When a (10-10) slab of wurtzite aluminum phosphide (d_slab = 10.0 Å) is calculated with LDA, the E_vac − E_VBM is 5.75 eV.